First-principles data

Compound; System; Functional; Remark; Binding energy of the dissolved species in the host (free gas as zero, negative if bound) [eV]
amorphous SiO2 (densified); one HCl molecule, at one cell's lowest site, centred 2.73 Å from the nearest atom of the undisturbed glass, closest contact H to O 1.70 Å; PBE0-D3(BJ) on r2SCAN+rVV10 geometries; "not checked against measurements; the glass is a bond-switching model; for the intact gas, which may also react with the glass"; -0.03